Simulation summary

Zn2Au2SrMg (space group P-3m1, trigonal) / DFT (PBEsol) / lowest optical phonon at the zone centre (negative if imaginary) 54.93 cm⁻¹ / resistivity from phonons at 300 K (in the basal plane) 8.390 μΩ cm / electron-phonon coupling constant λ 0.362 / electrons' mean free path at 300 K 11.34 nm
Al3Rh (space group Cmcm, orthorhombic) / PET-OMat-S (machine-learned potential) / lowest optical phonon at the zone centre (negative if imaginary) 116.5 cm⁻¹